## Pt (Fm-3m), brittle cleavage along a (111) sheet of Si solutes occupying Pt lattice sites, Γ_Si = 3.72 nm⁻² (1 per 4 primitive 2D cells), cell charge q = 0, cleaved between atomic planes spaced by 2.27 Å
RPBE on rescaled r2SCAN geometries results
remark: not checked against measurements
rigid ΔW<sub>sep</sub> per Si atom (doped minus pure crystal): 0.31 eV
σ<sub>max</sub> of the rigid traction–separation curve (estimated at the r²SCAN peak position): 24.6 GPa
relative change in peak traction compared with the pure crystal, estimated at the r2SCAN peak opening: 4.7 %

## Al (Fm-3m), brittle cleavage along a (111) sheet of Si solutes occupying Al lattice sites, Γ_Si = 3.63 nm⁻² (1 per 4 primitive 2D cells), cell charge q = 0, cleaved between atomic planes spaced by 2.30 Å
r2SCAN+rVV10 on r2SCAN geometries results
remark: not checked against measurements
rigid ΔW<sub>sep</sub> per Si atom (doped minus pure crystal): -0.12 eV
σ<sub>max</sub> of the rigid traction–separation curve (estimated at the r²SCAN peak position): 13.5 GPa
relative change in peak traction compared with the pure crystal, estimated at the r2SCAN peak opening: -3.6 %